Calculated properties

crystal & space group & system & functional & remark & result & experiment \\
\hline
quartz (SiO2) & P3_121 & - & HSE06@PBE & - & calculated band gap 7.79 eV & band gap 9.0 eV (quartz, approximate) \\
CuAg2Co & P-6m2 & (0001) in-plane biaxial strain of +0.5% & PBE & - & strain normal to the (0001) plane -0.400 % & - \\
gamma-CuI & F-43m & - & PBE+D3(BJ) & - & energy relative to the wurtzite structure -3.02 meV/atom & - \\
AlGeSiO6 & P2 & (001) in-plane biaxial strain of -0.8% & LDA & - & lattice constant a 5.159 Å; lattice constant b 5.873 Å; lattice constant c 5.275 Å; density 2.626 g/cm³; mean distance to the nearest neighbour 1.661 Å; shortest distance from Ge to its first shell of neighbours 1.723 Å & - \\
ZrTaAlC & P3m1 & - & PBE & - & density 8.182 g/cm³; mean distance to the nearest neighbour 2.402 Å; lattice constant a 3.194 Å; lattice constant c 28.59 Å & - \\
anatase TiO2 & I41/amd & +1% biaxial strain in the (001) plane & Buckingham (force field) & - & energy relative to the unstrained cell 2.955 meV/atom; mean in-plane stress, positive in tension 4.125 GPa & - \\
Ni2S3O9 & P6_3/m & - & PBE+U & - & formation energy -1.47 eV/atom & - \\
BiGa & P4/nmm & - & PBE & - & density of states within about 0.4 eV of the Fermi level 0.354 states/eV per atom & - \\
Ga6PAs5 & P3m1 & (10-10) in-plane biaxial strain of -1.2% & PBE0@PBE & - & calculated smallest direct gap 1.929 eV & - \\
AlFe2Mo & I4/mmm & - & PBE & - & net magnetic moment 0.00 μB/atom & - \\
SnSi11 & C222 & (001) in-plane biaxial strain of +0.8% & r²SCAN & - & volume 16.5 Å³/atom & - \\
CsCl-type AlCo & - & - & vdW-DF-cx & - & density of states within about 0.2 eV of the Fermi level 0.439 states/eV per atom; largest spin moment on one atom 0.000 μB & - \\
rhombohedral perovskite NbKO3 & - & -2% [0001] uniaxial strain & PBE & - & lowest optical phonon at the zone centre (negative if imaginary) 171.5 cm⁻¹; mean electronic relative permittivity 5.261 & unstrained NbKO3 (Amm2): electronic permittivity 4.5 (single crystal, at 1060 nm, square of refractive index at 1.06 um) \\
K2WCl6 & Fm-3m & at 1 GPa & PBEsol & - & volume 23.9 Å³/atom & - \\
Mo3TaSe5Te3 & Pm & - & vdW-DF-cx & doubtful: it includes the strain energy of another functional's geometry & formation energy -0.53 eV/atom & - \\
Re2MoTi & Fm-3m & - & revPBE & - & density of states within about 0.2 eV of the Fermi level 0.390 states/eV per atom; mean Fermi velocity 4.061 10⁵ m/s & - \\